DFT results

Q: What does r2SCAN on r2SCAN+rVV10 geometries give for a surface Hf atom (bonded to 4 O, and to 2 O of the adsorbate; 0.9 Å below the adsorbate-free surface's top heavy atom) beside intact adsorbed RuO4 on bare monoclinic HfO2(001) (coverage 0.95 per nm²) (remark: the surface is metastable, as it has a lower form; a bond of the surface opens)?
A: The ground-state q_Bader(Hf) is 2.57 e and the q_Bader(Hf) with the core hole (hole charge included) is 2.71 e.